crystal & theory & remark & result \\
\hline
the gas-phase silylation MoCp2Cl2 + SiH4 → Mo(SiH3)Cp2Cl + HCl & PBE0-D3(BJ) on a saddle from the learned potential OrbMol-v2 & not checked against measurements; DFT didn't confirm this saddle & electronic energy of the singlet transition state relative to the separated reactants 141.6 kJ/mol \\
abstraction reaction GeCl$_{2}$ + GeH$_{3}$ → GeCl + GeH$_{3}$Cl in the gas phase & PBE0-D3(BJ) on a saddle from the learned potential OrbMol-v2 & not checked against measurements; DFT didn't confirm this saddle & saddle-point electronic energy relative to the reactant asymptote on the doublet potential energy surface -24.1 kJ/mol \\